Calculated properties

1. YScGaN₃ (P3m1), -1.5% biaxial strain parallel to (0001): DFT (LDA) calculated direct gap E_g,dir 1.602 eV
2. rutile GeO₂, ε_biax = +1% in the (001) plane, all other strains zero: DFT-PBEsol (remark: doubtful) calculated direct gap E_g,dir 1.413 eV [experiment: unstrained GeO2 (rutile, P42/mnm): band gap = 4.6 eV]